First-principles data

A (010) slab of orthorhombic titanium monosilicide (space group Cmmm, No. 65) (8.2 Å slab) was studied in DFT (PBE) (remark: doubtful: it includes the strain energy of another functional's geometry), where its specific surface energy equals 1.15 J m-2.
A (100) slab of orthorhombic Mo2AsP (space group Pmn2_1, No. 31) (8.3 Å slab) was studied in r2SCAN meta-GGA (remark: doubtful: it includes the strain energy of another functional's geometry), where its specific surface energy equals 1.86 J m-2.
Within DFT (PBE), the (100) surface of PdPt (space group P4/nmm) (8.2 Å film) (remark: doubtful: it includes the strain energy of another functional's geometry) is found to have a specific surface energy of 1.78 J m-2.
Within r2SCAN meta-GGA, a (100) slab of orthorhombic hafnium dioxide (space group Pca2_1, No. 29) (7.8 Å slab) (remark: doubtful: the cells may differ in a second way, such as a distortion that only some of them made, so their differences needn't come from the stated change) is found to have a specific surface energy of 1.54 J m-2.
The (100) surface of MnP (space group Pnma) (10.3 Å film) was studied in DFT-LDA (remark: doubtful: it includes the strain energy of another functional's geometry), where its specific surface energy equals 3.12 J m-2.
Within BLYP, a (11-20) slab of rhombohedral ScInO3 (space group R3c, No. 161) (8.1 Å slab) (remark: doubtful: it includes the strain energy of another functional's geometry) is found to have a specific surface energy of 1.15 J m-2.
Experimentally, HfC (phase not stated) has a mean surface energy of 1.825 J/m² (1773 K, multiphase equilibrium). The (001) surface of rock-salt HfC (space group Fm-3m) (7.0 Å film) was studied in PET-OMAD-S (machine-learned potential), where its specific surface energy equals 1.92 J m-2.
A (11-20) slab of rhombohedral BeGeAs2 (space group R3m, No. 160) (7.6 Å slab) was studied in DFT-LDA, where its specific surface energy equals 1.02 J m-2.
A (010) slab of orthorhombic Sc3Al2N5 (space group Immm, No. 71) (6.6 Å slab) was studied in PET-MAD-S 1.6 (machine-learned potential), where its specific surface energy equals 1.31 J m-2.
Within DFT (PBEsol), a (110) slab of orthorhombic lithium gallium sulfide (space group Pna2_1, No. 33) (10.1 Å slab) is found to have a specific surface energy of 0.67 J m-2.
Within DFT-LDA, a (11-20) slab of rhombohedral Al2PAs (space group R3m, No. 160) (4.0 Å slab) (remark: doubtful: it includes the strain energy of another functional's geometry) is found to have a specific surface energy of 0.81 J m-2.
The (10-10) surface of CrMnSe2 (space group P-3m1) (6.6 Å film) was studied in PET-OMat-S (machine-learned potential) (remark: not the ground state), where its specific surface energy equals 0.39 J m-2.
A (100) slab of tetragonal platinum dibismuthide (space group I4/mmm, No. 139) (10.2 Å slab) was studied in DFT-LDA (remark: doubtful: it includes the strain energy of another functional's geometry), where its specific surface energy equals 0.59 J m-2.
A (010) slab of monoclinic GST-225 (space group Cm, No. 8) (12.0 Å slab) was studied in DFT-LDA (remark: doubtful: it includes the strain energy of another functional's geometry), where its specific surface energy equals 0.28 J m-2.
A (0001) slab of hexagonal HfZr3 (space group P6_3/mmc, No. 194) (7.6 Å slab) was studied in DFT (PBEsol), where its specific surface energy equals 1.81 J m-2.
Within r2SCAN+rVV10, a (110) slab of full-Heusler MnNi2Sb (8.4 Å slab) (remark: doubtful: it includes the strain energy of another functional's geometry) is found to have a specific surface energy of 1.23 J m-2.